First-principles data

crystal	case	functional	remark	surface excess stress parallel to the cell edge of length 3.21 Å (positive values indicate tension) [N/m]	surface stress perpendicular to the 3.21 Å cell edge (tensile positive) [N/m]	magnitude of the surface shear stress along the 3.21 Å cell edge [N/m]
free-standing (110) film of 14 cation layers cut from zinc blende (F-43m) ZnO	4.5 x 4.5 x 4.5 Å reference cell for hkl, uncovered surfaces	r²SCAN+rVV10	not checked against measurements	-1.41	-0.01	0.00